Computed values

When NaMo3Te3 [P63/m, no. 176] is calculated with r2SCAN meta-GGA, the magnetization M is 0.00 Bohr magnetons per atom.
When strontium zincate [P3121, no. 152] is calculated with HSE06 hybrid DFT, the magnetization M is 0.00 Bohr magnetons per atom.
We ran r2SCAN meta-GGA on PrRhGe [Pnma] (remark: 4f moments left out) and found that its magnetization M is 0.00 Bohr magnetons per atom.
When Ag8Hf3Zr(PO4)8 [P-1] is calculated with r2SCANh, the magnetization M is 0.00 Bohr magnetons per atom.
We ran r2SCAN meta-GGA on PbGe7O16 [Immm, no. 71] and found that its magnetization M is 0.00 Bohr magnetons per atom.
When Mg5Ta3N8 [R-3m, no. 166] is calculated with DFT (PBEsol), the magnetization M is 0.00 Bohr magnetons per atom.
When Ca6Cu2Sn7 [C2/m, no. 12] is calculated with r2SCAN meta-GGA, the magnetization M is 0.00 Bohr magnetons per atom.
When HfCoGe [Pnma, no. 62] is calculated with r2SCAN meta-GGA, the magnetization M is 0.31 Bohr magnetons per atom.
We ran r2SCAN meta-GGA on calcium scandium oxide [Cmcm, no. 63] and found that its magnetization M is 0.00 Bohr magnetons per atom.
When Hf2TiN3 [P-3m1, no. 164] is calculated with r2SCAN meta-GGA, the magnetization M is 0.00 Bohr magnetons per atom.
We ran r2SCANh on ZnMnSi2O6 [C2/c] and found that its magnetization M is 0.00 Bohr magnetons per atom.
We ran r2SCAN+rVV10 on TiNbB2 [Amm2] and found that its magnetization M is 0.00 Bohr magnetons per atom.
When Y3Co3Cu [Cmcm, no. 63] is calculated with r2SCAN meta-GGA, the magnetization M is 0.00 Bohr magnetons per atom.
We ran r2SCAN meta-GGA on calcium titanium trioxide [R3c, no. 161] and found that its magnetization M is 0.00 Bohr magnetons per atom.
When barium bromate [Fdd2, no. 43] is calculated with HSE06 hybrid DFT, the magnetization M is 0.00 Bohr magnetons per atom.
When Na3WN3 [Cc] is calculated with HSE06 hybrid DFT, the magnetization M is 0.00 Bohr magnetons per atom.
When AgHgF4 [I4/mcm, no. 140] is calculated with r2SCAN meta-GGA (remark: the magnetic order is undecided), the magnetization M is 0.17 Bohr magnetons per atom.
We ran optB86b-vdW on Bi3Te4 [P-3m1] and found that its magnetization M is 0.00 Bohr magnetons per atom.
We ran r2SCAN+rVV10 on KInSe2 [I-42d, no. 122] and found that its magnetization M is 0.00 Bohr magnetons per atom.
We ran r2SCAN+rVV10 on beta-K2SO4-type dirubidium molybdate and found that its magnetization M is 0.00 Bohr magnetons per atom.
When Hf3Se [Cmcm, no. 63] is calculated with r2SCAN+rVV10, the magnetization M is 0.00 Bohr magnetons per atom.
We ran r2SCAN meta-GGA on GaMoN2 [P63mc, no. 186] and found that its magnetization M is 0.00 Bohr magnetons per atom.
When magnesium orthogermanate [I4/mmm, no. 139] is calculated with r2SCAN meta-GGA, the magnetization M is 0.00 Bohr magnetons per atom.
We ran rev-vdW-DF2 on BiSbTe3 [R3m, no. 160] and found that its magnetization M is 0.00 Bohr magnetons per atom.
When Pr7CrNb8O32 [C2, no. 5] is calculated with r2SCAN meta-GGA (remark: 4f moments left out; the magnetic order is undecided), the magnetization M is 0.06 Bohr magnetons per atom.
When HfZr4N4 [C2/m, no. 12] is calculated with r2SCAN+rVV10, the magnetization M is 0.00 Bohr magnetons per atom.
When SbAsTe3 [R3m, no. 160] is calculated with rev-vdW-DF2, the magnetization M is 0.00 Bohr magnetons per atom.
When ZnNiGeO4 [Pnma, no. 62] is calculated with r2SCAN+U (remark: the magnetic order is undecided), the magnetization M is 0.29 Bohr magnetons per atom.
We ran r2SCAN+rVV10 on Au2TiAl [Fm-3m, no. 225] and found that its magnetization M is 0.00 Bohr magnetons per atom.
We ran r2SCAN meta-GGA on Ba4Mn3O10 [Cmce] and found that its magnetization M is 0.00 Bohr magnetons per atom.
We ran r2SCAN0 on rock-salt baria [Fm-3m, no. 225] and found that its magnetization M is 0.00 Bohr magnetons per atom.
When Mg3Pt [P63cm, no. 185] is calculated with r2SCAN meta-GGA, the magnetization M is 0.00 Bohr magnetons per atom.